First-principles data

## Ba2Rh2Zn (Immm)
PBEsol results
wavenumber of the lowest-lying optical phonon at the Brillouin zone centre (negative if imaginary): 60.29 cm-1
electron-phonon coupling constant λ: 0.277
electron mean free path λ (300 K): 9.393 nm

## tetragonal GaHf2Sb3 (P-4m2)
PET-MAD-S 1.6 (machine-learned potential) results
wavenumber of the lowest-lying optical phonon at the Brillouin zone centre (negative if imaginary): 68.67 cm-1

## rhombohedral Al4Co (R-3m)
HISS results
remark: doubtful: the run may have ended in a false, metastable or unconverged electronic or spin state
wavenumber of the lowest-lying optical phonon at the Brillouin zone centre (negative if imaginary): 81.41 cm-1

## YPd2Al3 (P6/mmm)
MACE-MPA-0 (machine-learned potential) results
wavenumber of the lowest-lying optical phonon at the Brillouin zone centre (negative if imaginary): 105.6 cm-1

## PtFe2 (Fm-3m)
HSE06 results
wavenumber of the lowest-lying optical phonon at the Brillouin zone centre (negative if imaginary): 191.2 cm-1

## MgSc2O (R3m)
HSE06 results
wavenumber of the lowest-lying optical phonon at the Brillouin zone centre (negative if imaginary): 114.5 cm-1

## L12 Ni3Mn, +0.8% biaxial strain in the (001) plane
MACE-MPA-0 (machine-learned potential) results
wavenumber of the lowest-lying optical phonon at the Brillouin zone centre (negative if imaginary): 186.5 cm-1

## trigonal CrAu2O2 (P-3m1), on the lattice of Ag2CrO2
r2SCAN results
wavenumber of the lowest-lying optical phonon at the Brillouin zone centre (negative if imaginary): 20.56 cm-1

## YSc5AlN7 (R3m)
PBEsol results
wavenumber of the lowest-lying optical phonon at the Brillouin zone centre (negative if imaginary): 86.94 cm-1

## tetragonal InNaS2 (I-42d)
r2SCAN results
wavenumber of the lowest-lying optical phonon at the Brillouin zone centre (negative if imaginary): 86.20 cm-1

## tetragonal ordered CdS0.75Se0.25 (I4/mmm), -2% uniaxial strain along [100]
MACE-MPA-0 (machine-learned potential) results
wavenumber of the lowest-lying optical phonon at the Brillouin zone centre (negative if imaginary): 40.27 cm-1

## monoclinic MnCaS2O8 (C2/m), on the lattice of CaCoS2O8
HSE06 results
wavenumber of the lowest-lying optical phonon at the Brillouin zone centre (negative if imaginary): -43.10 cm-1

## tetragonal InTaHf2C (P4/mmm)
PET-OMat-S (machine-learned potential) results
wavenumber of the lowest-lying optical phonon at the Brillouin zone centre (negative if imaginary): 86.30 cm-1

## orthorhombic GaCoS (Pmn21)
PBEsol results
wavenumber of the lowest-lying optical phonon at the Brillouin zone centre (negative if imaginary): 78.82 cm-1

## cubic Ca3NF3 (Pm-3m)
LDA results
wavenumber of the lowest-lying optical phonon at the Brillouin zone centre (negative if imaginary): 140.9 cm-1
⟨ε∞⟩: 3.537
direction-averaged n(0): 1.881
linear birefringence (e-ray index minus o-ray index): 0.000

## tetragonal PbCs2F2Cl2 (I4/mmm)
PBEsol results
wavenumber of the lowest-lying optical phonon at the Brillouin zone centre (negative if imaginary): 36.32 cm-1
⟨ε∞⟩: 3.030
direction-averaged n(0): 1.741
linear birefringence (e-ray index minus o-ray index): 0.072

## cubic FeVSb (F-43m), -0.8% biaxial strain in the (001) plane
PBEsol results
wavenumber of the lowest-lying optical phonon at the Brillouin zone centre (negative if imaginary): 215.8 cm-1

## tetragonal NiPt4Co (P4/mmm), +1.5% uniaxial strain along [100]
r2SCAN results
wavenumber of the lowest-lying optical phonon at the Brillouin zone centre (negative if imaginary): 59.77 cm-1

## trigonal ordered In0.5Ga0.5N (P3m1), at 6 GPa
r2SCAN results
wavenumber of the lowest-lying optical phonon at the Brillouin zone centre (negative if imaginary): 100.7 cm-1
mean κ_lat (T = 300 K): 95.71 W/mK
κL (⊥ c, 300 K): 104.3 W/mK
phonon thermal conductivity along the c-axis at 300 K: 78.59 W/mK
average lattice thermal conductivity of the isotopically pure crystal at 300 K: 100.8 W/mK

## orthorhombic CdHg4Se2Te3 (Imm2), +0.5% biaxial strain in the (010) plane
r2SCAN results
wavenumber of the lowest-lying optical phonon at the Brillouin zone centre (negative if imaginary): 12.54 cm-1

## L12 Pt3Ag (Pm-3m), +1.6% uniaxial strain along [001]
HSEsol results
wavenumber of the lowest-lying optical phonon at the Brillouin zone centre (negative if imaginary): 126.1 cm-1

## BaZnTe2O7 (Ama2), -2% biaxial strain in the (001) plane
PBEsol results
wavenumber of the lowest-lying optical phonon at the Brillouin zone centre (negative if imaginary): 43.92 cm-1

## monoclinic CsC2O2 (C2/m), +2.4% uniaxial strain along [010], other dimensions held
PBEsol results
wavenumber of the lowest-lying optical phonon at the Brillouin zone centre (negative if imaginary): 48.23 cm-1
⟨ε∞⟩: 2.729
direction-averaged n(0): 1.652

## trigonal CuCo2Nb3 (P-3m1), -2% uniaxial strain along [11-20]
r2SCAN results
wavenumber of the lowest-lying optical phonon at the Brillouin zone centre (negative if imaginary): 111.0 cm-1